Within PBE, a neutral titanium vacancy defect in Ti2HfCN2 (I4/mmm) (pure-element reservoirs, 30-atom supercell) (remark: doubtful: it includes the strain energy of another functional's geometry) is found to have a formation energy of 3.6 eV.
A neutral Ag vacancy in AgI (I-4m2) (under +3% of biaxial strain in the (001) plane, 32-atom cell, Ag-rich) was studied in optB86b-vdW (remark: doubtful: it includes the strain energy of another functional's geometry), where its formation energy equals 0.6 eV.
Within PBEsol, a neutral zinc-on-aluminum antisite in zinc aluminate spinel (Fd-3m) (pure-element reservoirs, 28-atom supercell) is found to have a formation energy of 6.0 eV.
A neutral mercury vacancy defect in HgZnSiSe4 (I-4) (pure-element reservoirs, 35-atom supercell) was studied in r²SCAN+rVV10 (remark: doubtful: it includes the strain energy of another functional's geometry), where its formation energy equals 2.7 eV.
Within MACE-MPA-0 (machine-learned potential), a neutral platinum vacancy defect in B20 AlPt (P213) (Pt-rich environment, 32 atoms per supercell) is found to have a formation energy of 2.0 eV.
The neutral oxygen interstitial in AlB5N6 (Cm) (pure-element reservoirs, 36-atom supercell) was studied in PBE (remark: doubtful: it includes the strain energy of another functional's geometry), where its formation energy equals 0.5 eV.
Within rev-vdW-DF2, a neutral Nb-on-Te antisite (next to 3 Nb) in NbWTe4 (P-6m2) (24-atom cell, from the pure elements) is found to have a formation energy of 2.7 eV.
Within PBEsol, a neutral P vacancy (next to 1 Al and 3 In) in In4AlP3As2 (Cm) (30-atom cell, from the pure elements) is found to have a formation energy of 2.6 eV.
Within PBE+D3(BJ), a neutral sulfur vacancy defect (site 2 of 6) in Cd5HgS6 (P3m1) (pure-element reservoirs, 36-atom supercell) (remark: doubtful: it includes the strain energy of another functional's geometry) is found to have a formation energy of 2.3 eV.
A neutral nitrogen vacancy defect (next to 3 Ge) in Ge5SiN8 (I-4) (pure-element reservoirs, 28-atom supercell) was studied in PBE (remark: doubtful: it includes the strain energy of another functional's geometry), where its formation energy equals 2.1 eV.
A neutral tin vacancy defect in SnSi3Ge4 (P-43m) (pure-element reservoirs, 32-atom supercell) was studied in PBEsol, where its formation energy equals 2.5 eV.
A neutral Si vacancy in GeSiO4 (Cmmm) (48-atom cell, from the pure elements) was studied in PET-OMat-S (machine-learned potential), where its formation energy equals 13.9 eV.
Within PBEsol, a neutral magnesium vacancy defect (site 2 of 2) in Mg2CdZnS4 (R3m) (pure-element reservoirs, 32-atom supercell) is found to have a formation energy of 5.7 eV.
A neutral silver vacancy defect in silver(I) nitrite (Imm2) (pure-element reservoirs, 32-atom supercell) was studied in SevenNet-0+D3(BJ) (machine-learned potential), where its formation energy equals -0.1 eV.
Within LAK, a neutral iridium vacancy defect (site 2 of 2) in TiIrO4 (Pmmm) (pure-element reservoirs, 24-atom supercell) (remark: doubtful: it includes the strain energy of another functional's geometry) is found to have a formation energy of 5.2 eV.
Within r2SCAN, a neutral magnesium vacancy defect in rock-salt magnesia (Mg-rich environment, 32 atoms per supercell) (remark: doubtful: it includes the strain energy of another functional's geometry) is found to have a formation energy of 9.3 eV.